compound & space group & system & theory & remark & result & expt. \\
\hline
CdAl$_4$ & R$\bar{3}$m, rhombohedral & - & DFT-PBE & without LO-TO splitting & highest phonon wavenumber at q = 0 (without LO–TO splitting) 304 1/cm & - \\
Si$_3$Ge & P$\bar{4}$m2, tetragonal & - & DFT-PBEsol & - & ρ$_{calc}$ 3.156 g/cc; nearest-neighbor distance averaged over all atoms 2.367 Å; average nearest-neighbor distance around Si (CN = 4) 2.370 Å; average nearest-neighbor distance around Ge (CN = 4) 2.392 Å & - \\
wurtzite aluminium nitride & P6$_3$mc, hexagonal & neutral vacancy on the Al sublattice, 36-atom cell & DFT-r2SCAN & doubtful & largest local magnetic moment (spin contribution) 0.470 μ_B & - \\
Mn$_3$InC & Pm$\bar{3}$m, cubic & - & DFT-PBEsol & - & magnetization M 0.86 μB per atom & - \\
cubic SrF2 & Fm-3m & (110) surface, 6.1 Å film & HSE06@PBE & - & E$_{vac}$ − E$_{CBM}$ 0.83 eV & - \\
Cd$_3$F$_2$Br$_4$ & I4/mmm, tetragonal & - & DFT (LDA) & - & cell volume per atom 28.3 Å³ per atom & - \\
Ti$_6$AlSiC$_4$ & P$\bar{6}$m2, hexagonal & neutral vacancy on the Al sublattice, 48-atom cell & DFT (LDA) & - & density of electronic states g(E) within roughly 0.4 eV on either side of the Fermi level 0.406 states/eV per atom & - \\
HfTiSi$_2$ & Pmc2$_1$, orthorhombic & - & DFT-PBE & - & a-axis length 3.719 Å; lattice parameter b 5.143 Å; c 6.748 Å; ρ$_{calc}$ 7.269 g/cc; nearest-neighbor distance averaged over all atoms 2.538 Å; minimum interatomic distance 2.433 Å & - \\
chalcopyrite copper gallium selenide(110) surface & - & 5.9 Å film & DFT-r2SCAN & - & ionisation energy 5.48 eV & - \\
Hf$_2$Zr$_2$C$_3$N & R$\bar{3}$m, rhombohedral & neutral vacancy on the N sublattice, 32-atom cell, from the pure elements & SevenNet-l3i5 (machine-learned potential) & - & energy of formation 3.22 eV & - \\
2H-tungsten telluride & - & two-dimensional crystal, 3 layers & rVV10 & - & nearest-neighbor distance averaged over all atoms 2.768 Å; thickness t measured between outermost atomic centres 17.89 Å; avg. interlayer spacing 7.117 Å & - \\
vanadium(IV) oxide(R) & - & (100) facet, 9.1 Å film & DFT-r2SCAN & - & work function 5.68 eV & VO2 (P21/c): work function 4.81 eV \\
cubic Mn$_3$Ga(110) surface & Fm$\bar{3}$m, cubic & 4.0 Å film & SevenNet-0 (machine-learned potential) & not the ground state & E$_{surf}$ 1.67 J/m^2 & - \\
PbTl$_2$GeTe$_2$ & R3m, rhombohedral & - & PET-OMat-S (machine-learned potential) & doubtful: it includes the strain energy of another functional's geometry & formation energy 0.03 eV/atom & - \\
FeCoPtNi(110) surface & P4mm, tetragonal & 7.3 Å film & DFT-PBE & - & work function 4.65 eV & - \\
CoGa$_2$(001) surface & P4/mmm, tetragonal & 5.7 Å film & vdW-DF-cx & doubtful: it includes the strain energy of another functional's geometry & E$_{surf}$ 1.45 J/m^2 & - \\
HfZrSi2O8 & Pm & neutral O vacancy (site 4 of 8), 24-atom cell & DFT-HSE06 & - & calculated ε(lowest unoccupied) − ε(highest occupied) 2.748 eV & - \\
Cd$_4$HgTe$_5$(100) surface & Imm2, orthorhombic & 4.6 Å film & DFT-r2SCAN & - & ionisation energy 5.49 eV & - \\
Y3LuNi4Sb4 & P-43m & - & DFT-PBEsol & - & isotropic shear modulus μ (Hill approximation) 63.74 GPa; E$_{VRH}$ 158.5 GPa; ω$_{max}$(Γ) of the simulation cell 212.0 1/cm; formation energy referenced to the F$\bar{4}$3m phases of LuNiSb and YNiSb 1.838 meV/atom; Poisson's ratio (Hill) 0.243; polycrystalline longitudinal sound velocity 4.871 km/s & - \\
face-centered cubic titanium(110) surface & - & 18.6 Å film & DFT-r2SCAN & - & density of electronic states g(E) within roughly 0.2 eV on either side of the Fermi level 1.396 states/eV per atom & - \\
Hf$_2$Se$_3$Te & Cm, monoclinic & two-dimensional crystal, 2 layers & vdW-DF-C09 & doubtful & density of electronic states g(E) within roughly 0.2 eV on either side of the Fermi level 0.096 states/eV per atom & - \\
Ti3VO8 & Pm & - & DFT-PBE & - & a-axis length 5.943 Å; lattice parameter b 3.746 Å; c 9.034 Å & - \\
Hg2SSe & Pmc21 & (110) surface, 7.4 Å film & DFT-PBEsol & - & E$_{vac}$ − E$_{CBM}$ 4.82 eV & - \\
MgCdHgTe$_3$ & Imm2, orthorhombic & - & DFT (LDA) & - & a-axis length 4.540 Å; lattice parameter b 4.541 Å; c 19.10 Å; ρ$_{calc}$ 6.073 g/cc; nearest-neighbor distance averaged over all atoms 2.766 Å; average nearest-neighbor distance around Hg (CN = 4) 2.786 Å & - \\